crystal, symmetry, method, ratio of absorption cross-section to particle volume for a small sphere suspended in water at wavelengths of 400 to 700 nm [μm²/μm³], ratio of absorption cross-section to particle volume for a small sphere suspended in water at wavelengths of 700 to 1350 nm [μm²/μm³]
ScHfPt, No. 62, r²SCAN, 15, 5.4
La2NiZn3Ga4, No. 115, r²SCAN, 16, 5.8
Sr2Ag6GaAl, No. 12, r²SCAN, 29, 4.9
CaRu2AsP, I4mm, r²SCAN, 16, 6.8
Gd3NiSi2, No. 62, r²SCAN, 16, 5.7
HfTiIrPd, No. 216, r²SCAN, 20, 5.5
CuGa12Al6, No. 148, r²SCAN, 6.0, 1.5
TiAuGa, P63/mmc, r²SCAN, 13, 4.8
Ti5Zn2Sn, I4/mmm, r²SCAN, 16, 5.4
Ag2GeP2, No. 122, r²SCAN, 4.8, 0.33
SrSc(BO3)2, No. 148, r²SCAN, 3.0, 11
Ca5Rh2Ag, I4/mcm, r²SCAN, 25, 7.2
CoZn4, No. 87, r²SCAN, 9.8, 3.9
Zr3Ni2Cu4, No. 189, r²SCAN, 14, 5.8
CrMnFeGe, No. 216, r²SCAN, 7.5, 3.9
CaLaAgIn, No. 216, r²SCAN, 28, 7.2